We ran RPBE on Pt7Ni2 (space group #162) (remark: on (0001)) and found that its double-layer capacitance (RPBE) is 13.8 μF/cm² and its PZC (RPBE) is 0.66 V.
When SnInO2 (space group #166) is calculated with RPBE (remark: on (01−15)), the double-layer capacitance (RPBE) is 8.9 μF/cm² and the PZC (RPBE) is -0.66 V.
When LiPrCo26Ni14Al4B12 (space group R3m) is calculated with RPBE (remark: on (0001)), the double-layer capacitance (RPBE) is 15.2 μF/cm² and the PZC (RPBE) is -1.19 V.